According to hybrid DFT (HSE06), GaHg2CuSe4 (space group I-4) has a calculated band-gap energy of 0.49 eV.